First-principles data

Q: What does GGA-PBEsol give for a neutral La vacancy (site 1 of 3) in La3YO6 in P3m1 (40-atom cell)?
A: The mean outward NN displacement Δr around the defect is 0.365 Å and the maximum host-atom displacement is 1.200 Å.